First-principles data

wurtzite GaN [P63mc], interstitial H, charge 0, spin 1/2, about C3v symmetry, nucleus: Ga with 4 N at 1.94 to 1.96 Å, 3.8 Å from the atom with the most spin, mean of 3 alike by r²SCAN on HSE06 geometries (remark: this charge is never the stable one; rough, as it's sensitive to the k-mesh; the isotropic part lacks core polarization; in a test radical the isotropic part was over 25% off the all-electron value) => ⁶⁹Ga isotropic hyperfine coupling 11.1 MHz, dipolar hyperfine coupling T(⁶⁹Ga) (A∥ = A_iso + 2T) 1.08 MHz
β-Ga2O3 [C2/m], Co on Ga's site, charge -1, spin 3/2, on the Ga site with 6 O at a mean 2.00 Å, about Cs symmetry, nucleus: Ga with 4 O at 1.84 Å, 3.44 Å from the atom with the most spin, mean of 2 alike by PBEsol on HSE06 geometries (remark: the isotropic part lacks core polarization) => ⁶⁹Ga isotropic hyperfine coupling 3.29 MHz, dipolar hyperfine coupling T(⁶⁹Ga) (A∥ = A_iso + 2T) 0.37 MHz